First-principles data

Hg2SiSe4 (I-42m), carriers: holes, per-atom: 0.1 | r2SCAN meta-GGA | logarithmic average frequency of the Eliashberg function α²F(ω) from r2SCAN with 0.1 doped holes per atom: 5.4 meV
Ca3Mg6SnGeSi3 (P63), carriers: holes, per-atom: 0.1 | r2SCAN meta-GGA | logarithmic average frequency of the Eliashberg function α²F(ω) from r2SCAN with 0.1 doped holes per atom: 13.3 meV